First-principles data

When Ag₆Au₅Zn (Immm) is calculated with HSE06, the density of states within about 0.4 eV of the Fermi level is 0.232 states/eV per atom.
When AlCu₇ (Fm3̄m) is calculated with HSE06, the density of states within about 0.4 eV of the Fermi level is 0.219 states/eV per atom.
We ran MVS on Ag_{Au} in AuCu₂ (I4/mmm) (20% Ag-doped) and found that its density of states within about 0.4 eV of the Fermi level is 0.271 states/eV per atom.
When a neutral Sb-on-Cu antisite in Sc4CuC2Sb (P-6m2) (32-atom cell) is calculated with vdW-DF3-opt1, the density of states within about 0.4 eV of the Fermi level is 0.450 states/eV per atom.
When Ir3Co4Pt (P4mm) is calculated with BEEF-vdW, the density of states within about 0.4 eV of the Fermi level is 1.302 states/eV per atom, the spin polarisation near the Fermi level is -17.93 % and the largest spin moment on one atom is 1.726 μB.
We ran HSE06 on neutral V_{Sn} in Ba₂Bi₂Sn (P4/mbm) (30-atom supercell) and found that its density of states within about 0.4 eV of the Fermi level is 0.344 states/eV per atom.
When a neutral Ta-on-Pd antisite (site 4 of 4) in Y2TaPd9 (P4/mmm) (24-atom cell) is calculated with r2SCAN+rVV10+SOC, the density of states within about 0.4 eV of the Fermi level is 0.424 states/eV per atom.
When neutral V_{Ni} (4-fold site) in Ge₄IrLa₂Ni₃ (P4mm) (30-atom supercell) is calculated with PBEsol, the density of states within about 0.4 eV of the Fermi level is 0.639 states/eV per atom.
When neutral V_{Cr} in AuCrPt₆ (P4/mmm) (32-atom supercell) is calculated with r2SCAN+rVV10, the density of states within about 0.4 eV of the Fermi level is 1.019 states/eV per atom, the spin polarisation near the Fermi level is 18.98 % and the largest spin moment on one atom is 2.953 μB.
When neutral Ga_{Ag} in Ag₆Ga₈In (R3̄) (30-atom supercell) is calculated with HSE06, the density of states within about 0.4 eV of the Fermi level is 0.248 states/eV per atom.
We ran r2SCAN-L on FeIr3 (Pm-3m) and found that its density of states within about 0.4 eV of the Fermi level is 1.053 states/eV per atom, its spin polarisation near the Fermi level is 24.44 % and its largest spin moment on one atom is 2.944 μB.
We ran HSE06 on neutral V_{Ag} in Ag₃Mg₃Pd₂ (P6̄2m) (24-atom supercell) and found that its density of states within about 0.4 eV of the Fermi level is 0.272 states/eV per atom.